Calculated properties

Q: What does DFT-LDA give for CdMg3F8 (C2/m)?
A: The calculated direct band gap is 5.029 eV.

Task: estimate the DFT (PBE) result for ZnAuInO4 (R3m).
Answer: D(E) averaged from about 0.2 eV below to about 0.2 eV above EF 0.236 states/eV per atom

Q: What does PBE+U give for K2Bi2Cr2O7 (C2/m, no. 12)?
A: The magnetic moment per atom is 0.00 μ_B/atom.

Q: What does r2SCAN meta-GGA give for ordered InP0.5Sb0.5 (P-4m2, no. 115)?
A: The elastic stiffness c44 is 33.28 GPa, the Poisson's ratio from the Hill-averaged bulk and shear moduli is 0.287, the Vickers hardness (empirical model) is 3.992 GPa, the polycrystalline longitudinal sound velocity is 4.107 km/s, the vt (polycrystal) is 2.244 km/s and the θD from elastic constants is 239.1 K.

Task: estimate the r²SCAN0 result for TiO2 (Pnma, no. 62).
Answer: calculated energy band gap 5.57 eV
Experiment gives TiO2 (TiO2(B)) a band gap of 3.0 eV (n-type).

Q: What does DFT (PBE) give for ordered In0.75Ga0.25N (Pm, no. 6) (+1.5% equibiaxial strain in (001), other strain components zero)?
A: The mean NN distance is 2.096 Å, the minimum distance from N to its nearest neighbors is 1.995 Å and the longest N–neighbour distance in the first coordination sphere is 2.243 Å.

Q: What does DFT (PBE) give for Cd2SSe (P3m1)?
A: The volume per atom is 27.7 Å³/atom.

Task: estimate the DFT (PBEsol) result for YBaCuRuO5 (P4mm).
Answer: volume per atom 12.6 Å³/atom

Task: estimate the DFT (PBEsol) result for MnFeNi (Cm).
Answer: magnetic moment per atom 0.00 μ_B/atom

Q: What does DFT (PBEsol) give for Ba2ZrPbO6 (P4/mmm, no. 123) (-2% strain applied along the [110] axis)?
A: The mean strain normal to the load axis is 0.550 %.

Q: What does DFT (PBEsol) give for Cs2SnBr3I3 (Fmm2) (+4.5% shear strain between [001] and [010])?
A: The calculated energy band gap is 0.27 eV.
Experiment gives unstrained Cs2SnBr3I3 (cubic, Fm-3m) a band gap of 1.43 eV.

Q: What does DFT (PBEsol) give for CuInW2O8 (C2/c, no. 15) ((100) plane strained biaxially by +2.4%)?
A: The longest In–neighbour distance in the first coordination sphere is 2.249 Å and the strain perpendicular to the (100) plane is -2.413 %.